Compound & Space group & Functional & Calculated band gap [eV] \\
\hline
RbTaO$_{3}$ & R3m & HSE06 & 4.01 \\
ReO$_{2}$ & C2/c & r²SCAN & 0.15 \\